DFT results

* Si36N22C28H54 model of a-SiCN:H at 39 at% H, reaction Si-CH3 + CH3OH → Si-OCH3 + CH4 of one molecule with one Si-CH3 bond, at one 1.86 Å bond picked for a low product, with the attacked Si bonded to 1 H, 2 N and 1 C, and the leaving C to 3 H and 1 Si at angles of 105°, 107° and 120° to the bond: r²SCAN+rVV10 (remark: this method missed its lab check on reaction energies; the glass is a bond-switching model) ΔG_r (byproduct removed to the gas phase, T = 25 °C, p_i = 1 bar for every gas) -1.50 eV, ΔG_r (byproduct removed to the gas phase, T = 400 °C, p_i = 1 bar for every gas) -1.42 eV, ΔG_r (byproduct removed to the gas phase, T = 900 °C, p_i = 1 bar for every gas) -1.31 eV